Simulation summary

compound; symmetry; system; theory; remark; result
reaction Ru(C6H6)* → Ru(cyclo[CCHCHCHCHCH])* + H* on Al/Ru-terminated RuAl(110); -; -; optB88-vdW//rev-vdW-DF2; "this method puts whole depositions too far uphill; an adsorbate's ring lies on the surface, and has nearly left its metal"; reaction energy (each species adsorbed separately) -0.17 eV
fourth transition state in the aqueous cleavage of the B-N bond of B(NH2)(OH)-NHB(NH2)2 (a cluster model of boron nitride) by water (helped by H3PO4); -; "3 further explicit waters, etchant at 1 mol/L, associative path; at this point: B-N breaks"; B3LYP-D4/C-PCM; -; "B-N distance (bond to the leaving group) 2.329 Å; magnitude of the imaginary frequency 161 cm-1"
2H-AlN; -; Tc dopant on an Al site (Tc_Al), charge +2, spin 1, about C3v symmetry; PBEsol on HSE06 geometries; -; "net spin on all the Al atoms 0.16 electrons; net spin on all the N atoms 0.52 electrons; net spin on all the Tc atoms 1.32 electrons"
ZnInGaO4; R3m, rhombohedral; Ba dopant on an In site (Ba_In), ordered model, charge -1, no free-carrier scattering, 1e20 defects/cm³, averaged over directions; PBEsol (partly with r²SCAN force constants) + T-matrix and Boltzmann transport; "the same calculation in r2SCAN missed its lab check on dopants that give free carriers; the real, disordered material conducts heat much less well"; lattice thermal conductivity at 300 K (with only the defect's mass change) 22.5 W/(m K)
polar o-phase (Pca21) ZrO2 (100) film with 3 layers of metal ions and vacuum on both sides; -; polar axis c, bare; r²SCAN+rVV10; "not checked against measurements; it may have no barrier to the lower form; only metastable"; "mean bond length of O bound to 2 cations (at the face with the lower vacuum level) 2.03 Å; mean Bader charge of O bound to 2 cations (at the face with the lower vacuum level) -1.27 e; mean bond length of O bound to 3 cations (at the face with the lower vacuum level) 2.10 Å; mean Bader charge of O bound to 3 cations (at the face with the lower vacuum level) -1.34 e"
Ir(acac)(CO)2(ads) → Ir(CH3C(O)CC(CH3)O)(CO)2(ads) + H(ads) on Ir(111) at a preadsorbed C2H5 coverage of 5.0 nm⁻²; -; 1.61 nm² cell, acac: acetylacetonate; optB88-vdW//rev-vdW-DF2; "the same calculation in rev-vdW-DF2 missed its lab check on clean surfaces' barriers; the barrier may be too low, as DFT didn't follow the whole path; DFT didn't follow the whole path"; "activation barrier from the adsorbed reactant 2.08 eV; energy of the transition state relative to the gas-phase reactant 0.67 eV"
O-covered GaAs(110) at a coverage of 8.9 O atoms/nm², starting from the clean surface; -; 1.35 nm² cell; r²SCAN+rVV10; a rebuilt layer, which a real surface needn't reach; "mean Bader charge before the modification (surface As bonded to 3 O of the added atoms) -0.63 e; mean Bader charge after the modification (surface As bonded to 3 O of the added atoms) 1.78 e"
an interstitial O2 molecule in amorphous Ga-Zn oxide (Ga:Zn = 5:1); -; at a site beside a void where it rests at charge 0 as a triplet O2 molecule, with O bonded to no metal, and O bonded to no metal, Fermi level at the conduction band minimum, against O2 gas; DFT-r2SCAN; "a learned potential made the glass; not checked against measurements, and a related check on crystals missed; without dispersion; one site in one model"; "formation energy (charge 0) 0.91 eV; formation energy (charge -1) 0.41 eV; formation energy (charge -2) -0.51 eV"
amorphous SiO2 surface model (OH coverage = 4.1 nm⁻²); -; "band of the rock of CH3 bonded to Si (the highest in wavenumber of 3 such; 2 modes per cell) at the reacting site after the step O-H* + SiMe3(NC4H8) → O-SiMe2(NC4H8)* + CH4, 1.5 nm² cell"; r²SCAN+rVV10; "not checked against measurements; one small patch, and a learned potential made the glass; the product may have lower forms"; infrared intensity (per cell, field normal to the surface) 30 km/mol
polar orthorhombic HfO2; Pca21, orthorhombic; F dopant on an O site next to an Al dopant on a Hf site (F_O–Al_Hf), charge -1, spin 1/2, on the O site with 3 Hf at a mean 2.10 Å, about C1 symmetry; r²SCAN on HSE06 geometries; "this charge is never the stable one; the electron may be partly the host's own"; "net spin on all the Al atoms 0.00 electrons; net spin on all the F atoms 0.06 electrons; net spin on all the Hf atoms 0.62 electrons; net spin on all the O atoms 0.31 electrons"
zincblende BN; -; S dopant on a N site next to a S dopant on a N site (S_N–S_N), charge 0, atom: B with 2 N at 1.49 to 1.51 Å, 1 B at 1.64 Å and 2 S at 1.73 to 2.23 Å, 1.7 Å from the defect; PBEsol ΔSCF on r²SCAN geometries; such values missed their lab check, which had only other elements; core-level B 1s binding-energy shift (relative to the perfect crystal) -2.37 eV
fcc Rh(001)/F/fcc Rh(001) junction with 6.9 F atoms per nm²; -; listed from the bottom up, close-packed rows parallel; RPBE; "the same calculation in r2SCAN missed its lab check; an idealized interface"; work of separation (at the weakest cut) 1.67 J/m²
amorphous In-Ga oxide (In:Ga = 1:5); -; "Ga atom (bonded to 4 O; 3.50 Å from the defect) at interstitial H (charge -1; as H on metal; nearest metals Ga at 1.5 Å, Ga at 2.7 Å, Ga at 2.9 Å, In at 3.2 Å and Ga at 3.3 Å)"; DFT-r2SCAN; "not checked against measurements; a learned potential made the glass; usually not the lowest form at this charge; includes a lasting rearrangement of the glass; without the cell's charged background, about 0.2 eV higher per unit of positive charge; with the core hole its sign may differ"; "initial-state Ga 1s binding-energy shift (relative to its element's mean in the defect-free film) -0.12 eV; initial-state Ga 1s binding-energy shift (relative to the same atom without the defect) -0.02 eV"
rutile SnO2; P42/mnm; Hg on Sn's site, charge 0, spin 1, about D2h symmetry, nucleus: Sn with 6 O at 2.06 to 2.07 Å, 5.73 Å from the atom with the most spin, mean of 8 alike; PBEsol on HSE06 geometries; the isotropic part lacks core polarization; "isotropic ¹¹⁹Sn hyperfine coupling a 3.73 MHz; axial ¹¹⁹Sn hyperfine coupling b (A∥ = a + 2b) -0.19 MHz"
2×2 adatom structure of clean Ge(111); -; "reaction Si(SiH3)4(g) → Si(SiH3)3* + SiH3* (dissociative adsorption; Si(SiH3)3 goes to the Ge adatom and SiH3 to the Ge rest atom) at an adatom and the nearest rest atom (bare Ge and bare Ge), 1.66 nm² cell"; HSE06-D3(BJ)//r²SCAN+rVV10; not checked against measurements; "adsorption energy before reaction (negative if bound) -0.89 eV; reaction energy (from the separated reactants to the product) -1.97 eV"
aqueous cleavage of the Si-N bond of SiCl(OH)2-NHSiH3 (a cluster model of nitride with leftover Cl) by two HF; -; 3 further explicit waters, etchant at 1 mol/L, its parts already together, associative path; r²SCAN-D4/SMD//B3LYP-D4; this method missed its lab check; "Gibbs energy of the reactant complex relative to the separated reactants (25 °C) 18.6 kJ/mol; Gibbs energy of the first transition state relative to the separated reactants (Si-F forms and 2 H transfers, 25 °C) 43.9 kJ/mol; Gibbs energy of the first intermediate relative to the separated reactants (adduct, 25 °C) 4.6 kJ/mol; Gibbs energy of the second transition state relative to the separated reactants (H transfer, 25 °C) 9.7 kJ/mol; Gibbs energy of the second intermediate relative to the separated reactants (adduct, 25 °C) -18.3 kJ/mol; Gibbs energy of the third transition state relative to the separated reactants (Si-N breaks, 25 °C) -1.0 kJ/mol"